Simulation summary

At the r2SCAN level, a (110) slab of tetragonal Ti2MoCu in P4/mmm (4.5 Å thick) shows a N(E) within ~0.2 eV of EF of 0.928 states/eV per atom.
According to LDA, orthorhombic La3Bi2Te in Immm has a N(E) within ~0.2 eV of EF of 0.347 states/eV per atom.